[r2SCAN] Fe3Co4Pt (P4/mmm): interband ε_2 at 0.5 eV = 56, interband ε_2 at 0.75 eV = 45, interband ε_2 at 1 eV = 29, interband ε_2 at 1.25 eV = 29, interband ε_2 at 1.5 eV = 27, interband ε_2 at 2 eV = 21
[r2SCAN+rVV10] chalcopyrite SnMgSb2: rate of change of the band gap with pressure = 113 meV/GPa, calculated dE_g/d ln V = -4.78 eV, calculated slope of the minimum direct gap vs. ln(V/V_0) = -4.78 eV, hydrostatic bulk modulus = 42.2 GPa
[r2SCAN] calcium thiogallate (No. 66): stiffness matrix element C11 = 138 GPa, stiffness matrix element C12 = 20.6 GPa, stiffness matrix element C13 = 21.0 GPa, stiffness matrix element C22 = 70.5 GPa, stiffness matrix element C23 = 19.9 GPa, stiffness matrix element C33 = 76.1 GPa
[HSE06] LiMnGeO4 (Imma): calculated band-gap energy = 2.9 eV
[r2SCAN+rVV10] La6SbSe5 (No. 12): Sb 5p-band center vs. E_F (occupied states) = -2.52 eV, number of 4p electrons per selenium atom in filled states = 4.5, Se 4p-band center vs. E_F (occupied states) = -4.40 eV
[r2SCAN] Al10Ru2Ca (No. 63): DOS at the Fermi level = 0.31 per eV per atom
[r2SCAN] Zr6BSb2 (P-62m): unscreened plasma energy of the conduction electrons = 2.12 eV, lowest bare plasma energy over all polarisations = 1.16 eV, lowest volume plasmon energy E_p = 17.18 eV, solar absorptance α_s (opaque) = 46 %, visible light transmittance of a 10 nm film = 27 %, spectral extent of optical hyperbolicity = 0.00 eV
[r2SCAN+rVV10 shifted to the HSE06 gap] AgUCl6 (C2/m): long-wavelength refractive index = 2.03, optical dielectric constant = 4.12, optical constant n at 589 nm = 2.18, Δn(λ → ∞) = 0.146, birefringence at a wavelength of 589 nm = 0.270, direct absorption onset at α = 1 μm⁻¹ = 2.55 eV
[r2SCAN] YAu2Al3 (C2/m): Y 4d projected DOS at the Fermi level (states/eV per Y atom) = 0.65, Au 5d projected DOS at the Fermi level (states/eV per Au atom) = 0.067, Al 3p projected DOS at the Fermi level (states/eV per Al atom) = 0.24
[r2SCAN] Sn6Fe6Zr (No. 191): reflectivity for light of wavelength 450 nm = 48 %, reflectivity for light of wavelength 550 nm = 55 %, reflectivity for light of wavelength 633 nm = 54 %, reflectivity for light of wavelength 650 nm = 54 %
[r2SCAN] AuY2Si (No. 11): EFG V_zz (Si) = -0.87 ×10²¹ V/m², asymmetry parameter of the electric field gradient at Si = 0.65
[r2SCAN] Mo2TiC2 (No. 15): stiffness matrix element C46 = 29.1 GPa